Crystal  Space group  System  measured  Functional  Theoretical band-gap energy [eV]
anatase-type SnO2  I41/amd  on the lattice of ZrO2  unstrained SnO2 (P42/mnm): band gap = 3.54 eV  vdW-DF2  0.26
lead germanide (Pb5Ge11)  P3m1  +3% biaxial strain in the (0001) plane, other dimensions held  -  PBEsol  0.00
tungsten molybdenum oxide (WMoO5)  Amm2  -  -  PBE  0.00
rutile titanium dioxide  P42/mnm  -1% biaxial strain in the (001) plane  unstrained TiO2 (rutile, P42/mnm): band gap = 3.05 eV (approximate)  r2SCAN  2.22